Np3As4 (I-43d): calculated and measured properties

Net moment: calculated: r²SCAN 0 μB/atom | experiment: 0.57 μB (saturation moment per atom, magnetization)